DFT results

r²SCAN+rVV10 run on C10H16Br6In2P2 in Pm, monoclinic finished: C–H nearest-neighbor distance = 1.08 angstrom, first-neighbor distance r(C–C) = 1.38 angstrom, C–P nearest-neighbor distance = 1.81 angstrom, In–Br nearest-neighbor distance = 2.48 angstrom
r²SCAN+U run on Ba2Be2UO6 in R-3m finished: Be–O nearest-neighbor distance = 1.54 angstrom, U–O nearest-neighbor distance = 2.25 angstrom, Ba–O nearest-neighbor distance = 2.89 angstrom
r2SCAN meta-GGA run on Cu10Ni2Ca in Fmmm, orthorhombic finished: first-neighbor distance r(Cu–Cu) = 2.38 angstrom, first-neighbor distance r(Ni–Ni) = 2.38 angstrom, Ni–Cu nearest-neighbor distance = 2.40 angstrom, Ca–Cu nearest-neighbor distance = 2.96 angstrom
r2SCAN meta-GGA run on PtPdBaAs2 in I4/mmm, tetragonal finished: Pt–As nearest-neighbor distance = 2.53 angstrom, Pd–As nearest-neighbor distance = 2.67 angstrom, Ba–Pd nearest-neighbor distance = 3.40 angstrom